First-principles data

Q: What does r2SCAN meta-GGA give for Hf3MnN in Cmcm?
A: The formation energy from the elements is -0.85 eV atom⁻¹.

Task: estimate the r2SCAN+U result for columbite-type zinc metavanadate.
Answer: formation energy from the elements -2.20 eV atom⁻¹